Computed values

| crystal | case | method | remark | result |
|---|---|---|---|---|
| amorphous In-Ga-Zn oxide (In:Ga:Zn = 1:1:2) | O atom (bonded to 1 Ga and 2 Zn; 3.51 Å from the defect) at interstitial H (charge -1; as a hydroxyl; nearest metals Zn at 2.5 Å, Zn at 2.5 Å, Zn at 2.6 Å, Ga at 2.7 Å and In at 2.8 Å) | HSE06 on r2SCAN geometries | such values missed their lab check; a learned potential made the glass; metals trap two of the electrons, and in HSE06 such forms are almost never as stable as charge +1; includes a lasting rearrangement of the glass | quadrupole coupling C_Q of ¹⁷O 4.89 MHz |
| MoF2 adsorbed on Mo(321) | - | rev-vdW-DF2 | this method missed its lab check; some starts fell apart, so it may be short-lived | formation energy (against Mo(s), HF(g) and H2(g)) -2.44 eV |
| bare (110)-oriented tungsten surface | surface W atom (bonded to 10 W, and to 2 C of the adsorbate; 0.2 Å above the adsorbate-free surface's top heavy atom; one of 2 alike) beside intact adsorbed tricarbonyl(2,3-dimethylbutadiene)ruthenium, at a coverage of 0.88/nm² | r2SCAN ΔSCF on r2SCAN+rVV10 geometries | its lab check passed, but had no case like this; at best metastable, as a reacted form is lower | core-level W 4f7/2 binding energy (from the Fermi level, calibrated to one measured line) 31.51 eV; core-level W 4f7/2 binding-energy shift (relative to the substrate's own line) 0.12 eV; initial-state part of the W 4f7/2 shift (relative to the substrate's own line) 0.27 eV; final-state (screening) part of the W 4f7/2 shift (relative to the substrate's own line) -0.15 eV |
| gas-phase dissociative electron attachment e⁻ + SeMe(NHMe) → Se(NHMe) + CH3⁻ | - | r2SCAN-D4//ωB97X-D3(BJ) | not checked against measurements | thermochemical threshold energy at 0 K 2.16 eV |
| gas-phase dissociative electron attachment e⁻ + SiMeI3 → SiMeI2⁻ + I | - | r2SCAN-D4//ωB97X-D3(BJ) | not checked against measurements | thermochemical threshold energy at 0 K 0.53 eV |
| Ru (0001), bare | reaction Ti(NMe2)4 → Ti(NMe2)3* + NMe2* (Ti(NMe2)4 = tetrakis(dimethylamido)titanium), simulation cell cross-section 1.01 nm² | optB88-vdW//r2SCAN+rVV10 | r2SCAN+rVV10 missed its lab check on barriers | transition-state energy (relative to the separated reactants) -2.28 eV |
| gas-phase reaction GeCl3(OtBu) → GeCl3 + OtBu | - | a collision-limit estimate on CCSD(T)//PBE0-D3(BJ) | not checked against measurements | log10 of an upper bound on the high-pressure rate constant in s⁻¹ (200 °C) -21.8; log10 of an upper bound on the high-pressure rate constant in s⁻¹ (300 °C) -14.6; log10 of an upper bound on the high-pressure rate constant in s⁻¹ (400 °C) -9.5 |
| HfO2 on the In-terminated InP(001) surface | O atom (bonded to 3 Hf at 2.13 to 2.20 Å and 1 In at 2.27 Å; 2.3 Å into the amorphous HfO2 from the interface) in a stack | PBEsol ΔSCF on HSE06 geometries | atoms' shifts narrowly missed their lab check; one small model of the interface | core-level O 1s binding-energy shift (relative to the mean line inside the amorphous HfO2) -0.28 eV; initial-state part of the O 1s shift (relative to the mean line inside the amorphous HfO2) -0.18 eV; final-state (screening) part of the O 1s shift (relative to the mean line inside the amorphous HfO2) -0.10 eV |